Calculated properties

crystal  symmetry  method  result  observed
MgCdSeS  P3m1, no. 156  Boltzmann equation in r2SCAN  proportion of κL due to wave-like phonon tunnelling at 300 K (Boltzmann equation, r2SCAN) 0.68 %; r2SCAN Boltzmann-transport lattice thermal conductivity anisotropy (highest/lowest direction) at 300 K 1.39; worst-direction phonon thermal conductivity kph at 300 K (Boltzmann transport, r2SCAN) 7.70 W/mK; mean relative phonon linewidth at 300 K (BTE, r2SCAN) 1.31 %; average lattice thermal conductivity at 300 K (r2SCAN) 9.7 W/mK  -
MgHf4O9  C2/m, no. 12  Boltzmann equation in r2SCAN  proportion of κL due to wave-like phonon tunnelling at 300 K (Boltzmann equation, r2SCAN) 11.65 %; mean relative phonon linewidth at 300 K (BTE, r2SCAN) 2.65 %; average lattice thermal conductivity at 300 K (r2SCAN) 6.24 W/mK  -
Y2O2(O2)  C2/m, no. 12  Boltzmann equation in r2SCAN  proportion of κL due to wave-like phonon tunnelling at 300 K (Boltzmann equation, r2SCAN) 1.12 %; r2SCAN Boltzmann-transport lattice thermal conductivity anisotropy (highest/lowest direction) at 300 K 1.21; worst-direction phonon thermal conductivity kph at 300 K (Boltzmann transport, r2SCAN) 15.47 W/mK; mean relative phonon linewidth at 300 K (BTE, r2SCAN) 1.23 %; average lattice thermal conductivity at 300 K (r2SCAN) 17.5 W/mK  -
Al2SiTe  I-42d, no. 122  Boltzmann equation in r2SCAN  proportion of κL due to wave-like phonon tunnelling at 300 K (Boltzmann equation, r2SCAN) 0.67 %; r2SCAN Boltzmann-transport lattice thermal conductivity anisotropy (highest/lowest direction) at 300 K 1.09; worst-direction phonon thermal conductivity kph at 300 K (Boltzmann transport, r2SCAN) 14.81 W/mK; mean relative phonon linewidth at 300 K (BTE, r2SCAN) 0.67 %; average κL at 300 K (BTE, r2SCAN) 15.74 W/mK  -
chalcopyrite zinc tin arsenide  -  Boltzmann equation in r2SCAN+rVV10  proportion of κL due to wave-like phonon tunnelling at 300 K (Boltzmann equation, r2SCAN) 1.17 %; r2SCAN Boltzmann-transport lattice thermal conductivity anisotropy (highest/lowest direction) at 300 K 1.05; worst-direction phonon thermal conductivity kph at 300 K (Boltzmann transport, r2SCAN) 17.67 W/mK; mean relative phonon linewidth at 300 K (BTE, r2SCAN) 1.13 %; average κL at 300 K (BTE, r2SCAN) 17.99 W/mK; average κ_lat (r2SCAN+vdW, 300 K, grain size 20 nm) 3.14 W/mK  thermal conductivity = 15 W/(m K) (chalcopyrite, 300 K)
barium metatantalate (BaTa2O6)  P-31m, no. 162  Boltzmann equation in r2SCAN  proportion of κL due to wave-like phonon tunnelling at 300 K (Boltzmann equation, r2SCAN) 8.34 %; r2SCAN Boltzmann-transport lattice thermal conductivity anisotropy (highest/lowest direction) at 300 K 2.08; lattice thermal conductivity along the least conductive direction at 300 K (r2SCAN) 1.81 W/mK; mean relative phonon linewidth at 300 K (BTE, r2SCAN) 2.92 %; average κL at 300 K (BTE, r2SCAN) 3.12 W/mK  -
indium phosphide (InP)  -  Boltzmann equation in r2SCAN  proportion of κL due to wave-like phonon tunnelling at 300 K (Boltzmann equation, r2SCAN) 0.41 %; r2SCAN Boltzmann-transport lattice thermal conductivity anisotropy (highest/lowest direction) at 300 K 1.00; worst-direction phonon thermal conductivity kph at 300 K (Boltzmann transport, r2SCAN) 74.32 W/mK; mean relative phonon linewidth at 300 K (BTE, r2SCAN) 0.28 %; average κL at 300 K (BTE, r2SCAN) 74.32 W/mK  thermal conductivity = 68 W/(m K) (cubic, 300 K)
Cu2CdSnTe2S2  Fmm2, no. 42  Boltzmann equation in r2SCAN  proportion of κL due to wave-like phonon tunnelling at 300 K (Boltzmann equation, r2SCAN) 2.20 %; mean phonon Γ/ω (r2SCAN, 300 K) 3.1 %  -
SrCaSn  Pnma, no. 62  Boltzmann equation in r2SCAN  proportion of κL due to wave-like phonon tunnelling at 300 K (Boltzmann equation, r2SCAN) 5.41 %; r2SCAN Boltzmann-transport lattice thermal conductivity anisotropy (highest/lowest direction) at 300 K 1.18; worst-direction phonon thermal conductivity kph at 300 K (Boltzmann transport, r2SCAN) 1.87 W/mK; mean relative phonon linewidth at 300 K (BTE, r2SCAN) 1.33 %; average lattice thermal conductivity at 300 K (r2SCAN) 2.02 W/mK  -
GaAl2N3  Cm  Boltzmann equation in r2SCAN  proportion of κL due to wave-like phonon tunnelling at 300 K (Boltzmann equation, r2SCAN) 0.10 %; r2SCAN Boltzmann-transport lattice thermal conductivity anisotropy (highest/lowest direction) at 300 K 1.48; worst-direction phonon thermal conductivity kph at 300 K (Boltzmann transport, r2SCAN) 105.78 W/mK; mean relative phonon linewidth at 300 K (BTE, r2SCAN) 0.27 %; average lattice thermal conductivity at 300 K (r2SCAN) 129.26 W/mK  -
LiTaSiO5  P21/c  Boltzmann equation in r2SCAN  proportion of κL due to wave-like phonon tunnelling at 300 K (Boltzmann equation, r2SCAN) 7.87 %; r2SCAN Boltzmann-transport lattice thermal conductivity anisotropy (highest/lowest direction) at 300 K 2.08; lattice thermal conductivity along the least conductive direction at 300 K (r2SCAN) 4.61 W/mK; mean relative phonon linewidth at 300 K (BTE, r2SCAN) 2.81 %; average κL at 300 K (BTE, r2SCAN) 7.51 W/mK  -
Ba2W2N5  C2/m, no. 12  Boltzmann equation in r2SCAN  proportion of κL due to wave-like phonon tunnelling at 300 K (Boltzmann equation, r2SCAN) 8.14 %; mean relative phonon linewidth at 300 K (BTE, r2SCAN) 3.13 %  -
Mg4GeSi  R-3m  Boltzmann equation in r2SCAN  proportion of κL due to wave-like phonon tunnelling at 300 K (Boltzmann equation, r2SCAN) 3.26 %; r2SCAN Boltzmann-transport lattice thermal conductivity anisotropy (highest/lowest direction) at 300 K 1.11; worst-direction phonon thermal conductivity kph at 300 K (Boltzmann transport, r2SCAN) 6.41 W/mK; mean relative phonon linewidth at 300 K (BTE, r2SCAN) 1.29 %; average κL at 300 K (BTE, r2SCAN) 6.89 W/mK; average lattice thermal conductivity at 300 K for a grain size of 20 nm (r2SCAN) 3.28 W/mK  -
Cu2Ga2TeSe3  C2, no. 5  Boltzmann equation in r2SCAN  proportion of κL due to wave-like phonon tunnelling at 300 K (Boltzmann equation, r2SCAN) 1.49 %; r2SCAN Boltzmann-transport lattice thermal conductivity anisotropy (highest/lowest direction) at 300 K 1.18; worst-direction phonon thermal conductivity kph at 300 K (Boltzmann transport, r2SCAN) 6.51 W/mK; mean relative phonon linewidth at 300 K (BTE, r2SCAN) 1.69 %; average κL at 300 K (BTE, r2SCAN) 7.07 W/mK  -
orthorhombic MgGeN2  Pna21  Boltzmann equation in r2SCAN  proportion of κL due to wave-like phonon tunnelling at 300 K (Boltzmann equation, r2SCAN) 0.00 %; r2SCAN Boltzmann-transport lattice thermal conductivity anisotropy (highest/lowest direction) at 300 K 1.08; worst-direction phonon thermal conductivity kph at 300 K (Boltzmann transport, r2SCAN) 62.58 W/mK; mean relative phonon linewidth at 300 K (BTE, r2SCAN) 0.40 %; average lattice thermal conductivity at 300 K (r2SCAN) 65.4 W/mK  -
InAlO2  R-3m, no. 166  Boltzmann equation in r2SCAN+rVV10  proportion of κL due to wave-like phonon tunnelling at 300 K (Boltzmann equation, r2SCAN) 0.41 %; mean relative phonon linewidth at 300 K (BTE, r2SCAN) 0.92 %  -
Sc2MoO6  P42/mnm, no. 136  Boltzmann equation in r2SCAN  proportion of κL due to wave-like phonon tunnelling at 300 K (Boltzmann equation, r2SCAN) 11.44 %; r2SCAN Boltzmann-transport lattice thermal conductivity anisotropy (highest/lowest direction) at 300 K 1.04; lattice thermal conductivity along the least conductive direction at 300 K (r2SCAN) 7.00 W/mK; mean relative phonon linewidth at 300 K (BTE, r2SCAN) 3.85 %; average κL at 300 K (BTE, r2SCAN) 7.13 W/mK  -
Al2TeSe4  I4/m, no. 87  Boltzmann equation in r2SCAN+rVV10  proportion of κL due to wave-like phonon tunnelling at 300 K (Boltzmann equation, r2SCAN) 1.75 %; r2SCAN Boltzmann-transport lattice thermal conductivity anisotropy (highest/lowest direction) at 300 K 1.56; worst-direction phonon thermal conductivity kph at 300 K (Boltzmann transport, r2SCAN) 4.13 W/mK; mean relative phonon linewidth at 300 K (BTE, r2SCAN) 1.14 %; average κL at 300 K (BTE, r2SCAN) 4.90 W/mK  -
Mg2InPN4  Pmn21  Boltzmann equation in r2SCAN  proportion of κL due to wave-like phonon tunnelling at 300 K (Boltzmann equation, r2SCAN) 0.59 %; r2SCAN Boltzmann-transport lattice thermal conductivity anisotropy (highest/lowest direction) at 300 K 1.32; worst-direction phonon thermal conductivity kph at 300 K (Boltzmann transport, r2SCAN) 25.26 W/mK; mean relative phonon linewidth at 300 K (BTE, r2SCAN) 0.57 %; average lattice thermal conductivity at 300 K (r2SCAN) 30.2 W/mK  -
Y3GaO6  Cmc21  Boltzmann equation in r2SCAN  proportion of κL due to wave-like phonon tunnelling at 300 K (Boltzmann equation, r2SCAN) 7.71 %; r2SCAN Boltzmann-transport lattice thermal conductivity anisotropy (highest/lowest direction) at 300 K 1.66; worst-direction phonon thermal conductivity kph at 300 K (Boltzmann transport, r2SCAN) 4.38 W/mK; mean relative phonon linewidth at 300 K (BTE, r2SCAN) 1.80 %; average κL at 300 K (BTE, r2SCAN) 5.75 W/mK  -
cassiterite (tin dioxide)  -  Boltzmann equation in r2SCAN+rVV10  proportion of κL due to wave-like phonon tunnelling at 300 K (Boltzmann equation, r2SCAN) 0.36 %; r2SCAN Boltzmann-transport lattice thermal conductivity anisotropy (highest/lowest direction) at 300 K 1.50; worst-direction phonon thermal conductivity kph at 300 K (Boltzmann transport, r2SCAN) 39.89 W/mK; mean relative phonon linewidth at 300 K (BTE, r2SCAN) 0.66 %; average lattice thermal conductivity at 300 K (r2SCAN+rVV10) 46.56 W/mK  thermal conductivity = 30.3 W/(m K) (ceramic, 311 K, 98% SnO2, bulk density 6.62 g/cm3)
stannite-type CuZn2InSe4  -  Boltzmann equation in r2SCAN  proportion of κL due to wave-like phonon tunnelling at 300 K (Boltzmann equation, r2SCAN) 1.74 %; r2SCAN Boltzmann-transport lattice thermal conductivity anisotropy (highest/lowest direction) at 300 K 1.00; worst-direction phonon thermal conductivity kph at 300 K (Boltzmann transport, r2SCAN) 8.26 W/mK; mean relative phonon linewidth at 300 K (BTE, r2SCAN) 1.82 %; average κL at 300 K (BTE, r2SCAN) 8.27 W/mK; average lattice thermal conductivity at 300 K for a grain size of 20 nm (r2SCAN) 1.98 W/mK  -
chalcopyrite zinc silicon phosphide  -  Boltzmann equation in r2SCAN  proportion of κL due to wave-like phonon tunnelling at 300 K (Boltzmann equation, r2SCAN) 0.58 %; r2SCAN Boltzmann-transport lattice thermal conductivity anisotropy (highest/lowest direction) at 300 K 1.01; worst-direction phonon thermal conductivity kph at 300 K (Boltzmann transport, r2SCAN) 27.64 W/mK; mean relative phonon linewidth at 300 K (BTE, r2SCAN) 0.62 %; average κL at 300 K (BTE, r2SCAN) 27.76 W/mK  -
wollastonite-type calcium metagermanate  -  Boltzmann equation in r2SCAN  proportion of κL due to wave-like phonon tunnelling at 300 K (Boltzmann equation, r2SCAN) 20.98 %; r2SCAN Boltzmann-transport lattice thermal conductivity anisotropy (highest/lowest direction) at 300 K 1.38; worst-direction phonon thermal conductivity kph at 300 K (Boltzmann transport, r2SCAN) 2.27 W/mK; mean relative phonon linewidth at 300 K (BTE, r2SCAN) 3.95 %; average lattice thermal conductivity at 300 K (r2SCAN) 2.76 W/mK  -
rhombohedral Al4C3  R-3m  Boltzmann equation in r2SCAN  proportion of κL due to wave-like phonon tunnelling at 300 K (Boltzmann equation, r2SCAN) 1.19 %; r2SCAN Boltzmann-transport lattice thermal conductivity anisotropy (highest/lowest direction) at 300 K 1.01; worst-direction phonon thermal conductivity kph at 300 K (Boltzmann transport, r2SCAN) 28.29 W/mK; mean relative phonon linewidth at 300 K (BTE, r2SCAN) 1.21 %; average κL at 300 K (BTE, r2SCAN) 28.45 W/mK; average lattice thermal conductivity at 300 K for a grain size of 50 nm (r2SCAN) 13.6 W/mK  -
MgGaAlTe4  I-4, no. 82  Boltzmann equation in r2SCAN  proportion of κL due to wave-like phonon tunnelling at 300 K (Boltzmann equation, r2SCAN) 0.79 %; r2SCAN Boltzmann-transport lattice thermal conductivity anisotropy (highest/lowest direction) at 300 K 1.36; worst-direction phonon thermal conductivity kph at 300 K (Boltzmann transport, r2SCAN) 4.58 W/mK; mean phonon Γ/ω (r2SCAN, 300 K) 0.9 %; average κL at 300 K (BTE, r2SCAN) 5.12 W/mK  -
BeCdGe2As4  I-4, no. 82  Boltzmann equation in r2SCAN  proportion of κL due to wave-like phonon tunnelling at 300 K (Boltzmann equation, r2SCAN) 0.32 %; r2SCAN Boltzmann-transport lattice thermal conductivity anisotropy (highest/lowest direction) at 300 K 1.26; worst-direction phonon thermal conductivity kph at 300 K (Boltzmann transport, r2SCAN) 12.08 W/mK; mean relative phonon linewidth at 300 K (BTE, r2SCAN) 0.57 %; average κL at 300 K (BTE, r2SCAN) 14.20 W/mK; average lattice thermal conductivity at 300 K for a grain size of 20 nm (r2SCAN) 2.57 W/mK  -
Cd3ZnS4  I-42m, no. 121  Boltzmann equation in r2SCAN+rVV10  proportion of κL due to wave-like phonon tunnelling at 300 K (Boltzmann equation, r2SCAN) 1.09 %; r2SCAN Boltzmann-transport lattice thermal conductivity anisotropy (highest/lowest direction) at 300 K 1.07; worst-direction phonon thermal conductivity kph at 300 K (Boltzmann transport, r2SCAN) 7.72 W/mK; mean relative phonon linewidth at 300 K (BTE, r2SCAN) 0.91 %; average lattice thermal conductivity at 300 K (r2SCAN+rVV10) 8.1 W/mK  -
Zn2OS  I-42d, no. 122  Boltzmann equation in r2SCAN  proportion of κL due to wave-like phonon tunnelling at 300 K (Boltzmann equation, r2SCAN) 0.97 %; r2SCAN Boltzmann-transport lattice thermal conductivity anisotropy (highest/lowest direction) at 300 K 1.07; lattice thermal conductivity along the least conductive direction at 300 K (r2SCAN) 20.6 W/mK; mean relative phonon linewidth at 300 K (BTE, r2SCAN) 1.40 %; average κL at 300 K (BTE, r2SCAN) 21.08 W/mK  -
defect chalcopyrite cobalt thiogallate  -  Boltzmann equation in r2SCAN+rVV10  proportion of κL due to wave-like phonon tunnelling at 300 K (Boltzmann equation, r2SCAN) 0.37 %; mean relative phonon linewidth at 300 K (BTE, r2SCAN) 0.60 %  -
Mg3ZnS4  P-43m, no. 215  Boltzmann equation in r2SCAN  proportion of κL due to wave-like phonon tunnelling at 300 K (Boltzmann equation, r2SCAN) 1.53 %; r2SCAN Boltzmann-transport lattice thermal conductivity anisotropy (highest/lowest direction) at 300 K 1.00; worst-direction phonon thermal conductivity kph at 300 K (Boltzmann transport, r2SCAN) 17.75 W/mK; mean relative phonon linewidth at 300 K (BTE, r2SCAN) 0.78 %; average κL at 300 K (BTE, r2SCAN) 17.75 W/mK; average lattice thermal conductivity at 300 K for a grain size of 20 nm (r2SCAN) 4.88 W/mK  -
K2GeSi6O15  Cc, no. 9  Boltzmann equation in r2SCAN  proportion of κL due to wave-like phonon tunnelling at 300 K (Boltzmann equation, r2SCAN) 55.00 %; mean relative phonon linewidth at 300 K (BTE, r2SCAN) 3.00 %  -